We ran binary-encounter-Bethe (BEB) theory on Hartree-Fock orbitals with an ωB97M-V threshold on gaseous Ga(NEt2) (name: (diethylamido)gallium) (remark: not checked against measurements) and found that its total electron-impact ionization cross section Q$_{ion}$(8 eV) is 0.0547 Å² and its total electron-impact ionization cross section Q$_{ion}$(10 eV) is 0.871 Å². When gaseous Ga(allyl)Me (name: (allyl)(methyl)gallium) is calculated with binary-encounter-Bethe (BEB) theory on G0W0 levels//ωB97X-D3(BJ) (remark: not checked against measurements), the total electron-impact ionization cross section Q$_{ion}$(8 eV) is 0.165 Å², the total electron-impact ionization cross section Q$_{ion}$(10 eV) is 0.715 Å², the total electron-impact ionization cross section Q$_{ion}$(12 eV) is 1.49 Å², the total electron-impact ionization cross section Q$_{ion}$(15 eV) is 3.16 Å², the total electron-impact ionization cross section Q$_{ion}$(20 eV) is 6.55 Å² and the total electron-impact ionization cross section Q$_{ion}$(30 eV) is 11.2 Å². We ran binary-encounter-Bethe (BEB) theory on G0W0 levels//ωB97X-D3(BJ) on gaseous ScS (name: scandium monosulfide) (remark: not checked against measurements) and found that its total electron-impact ionization cross section Q$_{ion}$(8 eV) is 0.258 Å², its total electron-impact ionization cross section Q$_{ion}$(10 eV) is 1.37 Å², its total electron-impact ionization cross section Q$_{ion}$(12 eV) is 2.94 Å², its total electron-impact ionization cross section Q$_{ion}$(15 eV) is 4.83 Å², its total electron-impact ionization cross section Q$_{ion}$(20 eV) is 6.95 Å² and its total electron-impact ionization cross section Q$_{ion}$(30 eV) is 9.13 Å². When gaseous Ru(EtCp)(dmpd) (name: (2,4-dimethylpentadienyl)(ethylcyclopentadienyl)ruthenium (DER)) is calculated with binary-encounter-Bethe (BEB) theory on Hartree-Fock orbitals with an ωB97M-V threshold (remark: not checked against measurements), the total electron-impact ionization cross section Q$_{ion}$(8 eV) is 0.420 Å², the total electron-impact ionization cross section Q$_{ion}$(10 eV) is 1.91 Å², the total electron-impact ionization cross section Q$_{ion}$(12 eV) is 3.97 Å² and the total electron-impact ionization cross section Q$_{ion}$(15 eV) is 7.62 Å².